Within GFN1-xTB (tight binding), ordered Sn₀.₃₇₅Si₀.₆₂₅ (space group P-43m) (remark: without LO-TO splitting) is found to have a highest phonon wavenumber at q = 0 (without LO–TO splitting) of 437 1/cm.
Within PBEsol, ordered In₀.₇₅Ga₀.₂₅S (space group I-42m) (remark: without LO-TO splitting) is found to have a highest phonon wavenumber at q = 0 (without LO–TO splitting) of 351 1/cm.
Within PBEsol, ω-Zr (space group P6/mmm) (remark: without LO-TO splitting) is found to have a highest phonon wavenumber at q = 0 (without LO–TO splitting) of 149 1/cm.
IrCu₂ (space group P-3m1) (-3% biaxial strain in the (0001) plane) was studied in PBE (remark: without LO-TO splitting), where its highest phonon wavenumber at q = 0 (without LO–TO splitting) equals 235 1/cm.
Within CHGNet 0.3.0 (machine-learned potential), RuIr₂VO₈ (space group Cmm2) (remark: without LO-TO splitting) is found to have a highest phonon wavenumber at q = 0 (without LO–TO splitting) of 613 1/cm.
Al₂CS (space group R3m) (-2.4% biaxial strain in the (0001) plane) was studied in PBE (remark: without LO-TO splitting), where its highest phonon wavenumber at q = 0 (without LO–TO splitting) equals 726 1/cm.
silicon tetraiodide (space group P-43m) was studied in r2SCAN+D3(BJ) (remark: without LO-TO splitting), where its highest phonon wavenumber at q = 0 (without LO–TO splitting) equals 386 1/cm.
Au₄In (space group P-6m2) was studied in PET-OMat-S (machine-learned potential) (remark: doubtful: it relaxed to a cell whose proportions differ from the given one's by over 8%; without LO-TO splitting), where its highest phonon wavenumber at q = 0 (without LO–TO splitting) equals 147 1/cm.